First-principles data

ordered YCd0.5Mg0.25Zn0.25AsO (space group I-42m)
functional: MS-PBEl
remark: doubtful: it includes the strain energy of another functional's geometry
mixing energy relative to Y2CdZnAs2O2 and Y2CdMgAs2O2 in the P-4m2 structure: 1.806 meV/atom